DFT results

1. LaFe4Al8 (space group C2/m): GGA-PBEsol cell parameter a 10.07 Å, b lattice parameter 8.752 Å, unit-cell parameter c 4.992 Å
2. Sc4AgZn (space group P4/mmm), (110) surface, 9.2 Å film: PET-OMat-S (machine-learned potential) specific surface energy 0.97 J/m2